hcp Ru, neutral ruthenium vacancy ($\mathrm{V_{Ru}}$), 36-atom cell, from the pure elements / GGA-PBE / E$_{form}$ 2.79 eV